DFT results

Na2ScAgCl6 [R3], neutral Cl vacancy (site 1 of 2), 30-atom cell by DFT-PBEsol -> largest single-site spin moment (m_max) 0.258 μ_B